When Ge2S3 in Pnma, #62 is calculated with r2SCAN+rVV10 and r2SCAN, the frequency of the most intense IR-active phonon is 207 cm⁻¹, the intensity of the strongest infrared line is 625 km/mol, the total intensity of the IR-active modes is 2069 km/mol and the largest ω_LO among the polar modes is 369 cm⁻¹. We ran HSE06 with spin–orbit coupling on CB electrons in bismuth telluroiodide in P3m1, #156 and found that its maximum power factor per unit relaxation time (PF/τ) at 300 K is 2.7 ×10¹⁰ W/(m K² s), its maximum power factor per unit relaxation time (PF/τ) at 600 K is 8.1 ×10¹⁰ W/(m K² s) and its maximum power factor per unit relaxation time (PF/τ) at 900 K is 15 ×10¹⁰ W/(m K² s). We ran r²SCAN on Fe3Mg4Ca4H22 in P-43m, #215 and found that its frequency of the most intense IR-active phonon is 892 cm⁻¹, its intensity of the strongest infrared line is 6647 km/mol, its total intensity of the IR-active modes is 26212 km/mol and its largest ω_LO among the polar modes is 1768 cm⁻¹. We ran r²SCAN on scandium monogermanide in Cmcm, #63 and found that its pressure shift rate of the highest-frequency vibrational mode is 4.4 cm-1/GPa, its mode Grüneisen parameter γ(ω_max) is 1.59, its smallest Gruneisen parameter of phonon modes at 50 cm-1 and above is 1.29 and its bulk modulus B is 97 GPa.